TASK predicts that interstitial H atom in the vicinity of the a-HfO₂/a-SiO₂ interface (4.0 Å into the amorphous HfO2 from interface 1, bonded to 1 O at charge +2, bonded to 3 Hf at charge -1) (remark: one site in one model; shallow levels aren't counted; its depth differs with its charge) has a q(E_F = E_VBM), a-HfO₂ of 1 e and a stable charge q with the Fermi energy at the amorphous HfO₂ conduction-band edge of -1 e.

HSE06 predicts that hafnium on the aluminum site near the interface of a-HfO₂ on a-Al₂O₃ (2.1 Å into the amorphous Al2O3 from interface 1, at a site bonded to 5 O) (remark: one site in one model; shallow levels aren't counted) has a q(E_F = E_VBM), a-HfO₂ of 1 e and a stable charge q with the Fermi energy at the amorphous HfO₂ conduction-band edge of 0.00 e.